Calculated properties

We ran PBEsol on a neutral H interstitial in Pt2B (space group Fddd) (24-atom cell, B-rich) and found that its formation energy is 0.4 eV.

We ran HSE06 on a neutral W vacancy (next to 2 Mo and 6 W) in W8Mo (space group I4/mmm) (27-atom cell, W-rich) (remark: doubtful: it includes the strain energy of another functional's geometry) and found that its formation energy is 4.3 eV.

When a neutral vanadium antisite on the Ta site (site 3 of 5) in Ta5VC3 (space group P3m1) (36-atom cell, from the pure elements) is calculated with HSE06 (remark: doubtful: it includes the strain energy of another functional's geometry), the formation energy is 0.6 eV.

When a neutral Ga vacancy (site 2 of 2) in ordered Ga0.75Al0.25N (space group I-42m) (32-atom cell, from the pure elements) is calculated with r2SCAN, the formation energy is 7.4 eV.

When a neutral native C interstitial in V4C3 (space group Cmmm) (28-atom cell, C-rich) is calculated with HSE06 (remark: doubtful: it includes the strain energy of another functional's geometry), the formation energy is -1.0 eV.

When a neutral Al antisite on the Ti site (16-fold site) in Ti6Al7 (space group R-3m) (52-atom cell, Ti-rich) is calculated with SevenNet-l3i5 (machine-learned potential), the formation energy is 1.2 eV.

We ran r²SCAN+D3(BJ) on a neutral Zr vacancy (site 1 of 4) in Zr8Ga4CN3 (space group P-3m1) (48-atom cell, from the pure elements) and found that its formation energy is 5.5 eV.

When a neutral Ta-on-Ga antisite in Ta4CuGa (space group I422) (24-atom cell, from the pure elements) is calculated with r²SCAN+SOC (remark: doubtful: it includes the strain energy of another functional's geometry), the formation energy is 3.1 eV.